Calculated properties

crystal & space group & measured & method & result \\
\hline
ordered Au$_{3}$Ga$_{0.5}$Al$_{0.5}$H$_{6}$ & R$\bar{3}$m, no. 166 & - & DFT-PBEsol & density 8.113 g/cm^3; mean nearest-neighbour distance 1.839 Å; lattice parameter a 6.715 Å; cell parameter along the c axis 20.29 Å; first-shell ⟨d⟩ at the H site 1.670 Å \\
ordered Ga$_{0.5}$Al$_{0.5}$N & P3m1, no. 156 & - & DFT-PBEsol & density 4.737 g/cm^3; mean nearest-neighbour distance 1.909 Å; lattice parameter a 3.147 Å; cell parameter along the c axis 5.098 Å; shortest Ga nearest-neighbor distance 1.934 Å \\
CeRhAg2In3 & P-4m2 & - & DFT-PBEsol & density 8.698 g/cm^3; mean nearest-neighbour distance 2.791 Å; lattice parameter a 4.716 Å; cell parameter along the c axis 6.894 Å; mean bond length between the Ag site and its 11 nearest neighbours 3.084 Å \\
TiGeC$_{2}$ & P3m1, no. 156 & - & DFT-PBEsol & density 4.803 g/cm^3; mean nearest-neighbour distance 1.999 Å; lattice parameter a 3.316 Å; cell parameter along the c axis 5.247 Å; mean bond length between the Ge site and its 4 nearest neighbours 2.002 Å \\
HfGeSiO$_{6}$ & P2, no. 3 & - & DFT-PBE & density 3.770 g/cm^3; mean nearest-neighbour distance 1.705 Å; lattice parameter a 5.359 Å; lattice parameter b 6.138 Å; cell parameter along the c axis 5.652 Å; cell angle beta (conventional cell) 117.3 deg \\
TiMoS$_{4}$ & P$\bar{6}$m2, no. 187 & - & rev-vdW-DF2 & density 4.102 g/cm^3; mean nearest-neighbour distance 2.419 Å; lattice parameter a 3.238 Å; cell parameter along the c axis 12.13 Å; mean bond length between the S site and its 3 nearest neighbours 2.419 Å \\
NaTa$_{2}$O$_{5}$ & Cmmm, no. 65 & - & DFT-r2SCAN & density 7.939 g/cm^3; mean nearest-neighbour distance 2.075 Å; lattice parameter a 4.065 Å; lattice parameter b 12.26 Å; cell parameter along the c axis 3.900 Å; mean bond length between the Ta site and its 5 nearest neighbours 1.983 Å \\
magnesium titanium trioxide & I4/mcm, no. 140 & MgTiO3 (R-3): density 3.85 g/cm³ & DFT-PBE & density 3.767 g/cm^3; mean nearest-neighbour distance 1.995 Å; lattice parameter a 5.306 Å; cell parameter along the c axis 7.527 Å; mean bond length between the Ti site and its 6 nearest neighbours 1.944 Å \\